MgLaAg2Al (I-4m2) by HSEsol (remark: without LO-TO splitting) → highest phonon wavenumber at q = 0 (without LO–TO splitting) 267 1/cm
K2LiAs (R3m) by PET-OMat-S (machine-learned potential) (remark: doubtful: it relaxed to a cell whose proportions differ from the given one's by over 8%; without LO-TO splitting) → highest phonon wavenumber at q = 0 (without LO–TO splitting) 271 1/cm
Ga2Al3P4As (Imm2), under 2 GPa by HSE06 hybrid DFT (remark: without LO-TO splitting) → highest phonon wavenumber at q = 0 (without LO–TO splitting) 481 1/cm
Si3Ge2Sn (I-4m2) by GFN1-xTB (tight binding) (remark: without LO-TO splitting) → highest phonon wavenumber at q = 0 (without LO–TO splitting) 418 1/cm
Au2Ga (P63/mmc) by GGA-PBEsol (remark: without LO-TO splitting) → highest phonon wavenumber at q = 0 (without LO–TO splitting) 174 1/cm
HgGaSe (P-6m2) by r2SCAN meta-GGA (remark: without LO-TO splitting) → highest phonon wavenumber at q = 0 (without LO–TO splitting) 275 1/cm
HfSnO4 (I41/amd) by r2SCAN meta-GGA (remark: without LO-TO splitting) → highest phonon wavenumber at q = 0 (without LO–TO splitting) 864 1/cm
Ca3AuN (Pm-3m) by optB88-vdW (remark: without LO-TO splitting) → highest phonon wavenumber at q = 0 (without LO–TO splitting) 317 1/cm